Compound & Space group & Method & Result & experiment \\
\hline
GaInS & P-3m1, trigonal & r2SCAN+rVV10 & density 5.10 g/cm³; energy above competing phases 71 meV/atom; cohesive energy 3.36 eV/atom; states at Fermi level 0.09 per eV per atom & - \\
TaFe3 & Cmcm & r2SCAN & density 11.18 g/cm³; energy above competing phases 55 meV/atom; cohesive energy 5.50 eV/atom; states at Fermi level 0.50 per eV per atom & - \\
BaCr$_{2}$Te$_{4}$ & P2$_{1}$/m, monoclinic & r2SCAN & density 5.44 g/cm³; energy above competing phases 28 meV/atom; cohesive energy 3.49 eV/atom & - \\
AlCu$_{2}$O$_{4}$Sc & P2$_{1}$/m, monoclinic & r2SCAN & density 4.84 g/cm³; energy above competing phases 42 meV/atom; cohesive energy 5.75 eV/atom & - \\
Cu$_{2}$Ge$_{2}$Te$_{3}$ & P3$_{2}$, trigonal & r2SCAN+rVV10 & density 6.01 g/cm³; energy above competing phases 24 meV/atom; cohesive energy 3.49 eV/atom; states at Fermi level 0.07 per eV per atom & - \\
AgBaSb & I4$_{1}$md, tetragonal & r2SCAN+rVV10 & density 6.45 g/cm³; energy above competing phases 48 meV/atom; cohesive energy 3.61 eV/atom & - \\
As$_{3}$Au$_{3}$CuNb & C2/m, monoclinic & r2SCAN+rVV10 & density 11.61 g/cm³; energy above competing phases 115 meV/atom; cohesive energy 4.08 eV/atom; states at Fermi level 0.29 per eV per atom & - \\
La$_{2}$Mg$_{3}$N$_{4}$ & P-3m1, trigonal & r2SCAN & density 4.83 g/cm³; energy above competing phases 197 meV/atom; cohesive energy 4.57 eV/atom & - \\
Bi$_{2}$Sn$_{3}$ & R-3m, rhombohedral & r2SCAN+rVV10 & density 7.12 g/cm³; energy above competing phases 42 meV/atom; cohesive energy 3.06 eV/atom; states at Fermi level 0.08 per eV per atom & - \\
Fe$_{9}$Si & I4$_{1}$/a, tetragonal & r2SCAN & density 7.62 g/cm³; energy above competing phases 0 meV/atom; cohesive energy 4.77 eV/atom; states at Fermi level 0.45 per eV per atom & Fe0.9Si0.1 (disordered bcc solid solution, Im-3m): density = 7.55 g/cm³ (298 K, approximate value) \\
LiBeAs & P4/nmm & r2SCAN & density 3.49 g/cm³; energy above competing phases -113 meV/atom; cohesive energy 3.33 eV/atom & density = 3.41 g/cm³ (ZrSiS type, single crystal) \\
GeNi$_{3}$S$_{5}$ & P2$_{1}$/c, monoclinic & r2SCAN+rVV10 & density 4.57 g/cm³; energy above competing phases 121 meV/atom; cohesive energy 4.15 eV/atom; states at Fermi level 0.38 per eV per atom & - \\
Fe$_{9}$(OH)$_{27}$·5H$_{2}$O & P1, triclinic & r2SCAN+U+rVV10 & density 2.78 g/cm³; energy above competing phases 49 meV/atom & - \\
CuMg4V2O10 & C2/m & HSE06 & density 3.81 g/cm³; energy above competing phases 78 meV/atom & - \\
rock-salt titanium nitride & Fm-3m, cubic & r2SCAN & density 5.42 g/cm³; cohesive energy 6.68 eV/atom; states at Fermi level 0.407 per eV per atom & density = 5.4 g/cm³ (face-centred cubic, 298 K), cohesive energy = 6.6 eV per atom (NaCl type) \\
Co$_{3}$NbP$_{2}$ & Amm2, orthorhombic & r2SCAN+rVV10 & density 7.89 g/cm³; energy above competing phases -7 meV/atom; cohesive energy 5.51 eV/atom; states at Fermi level 0.32 per eV per atom & - \\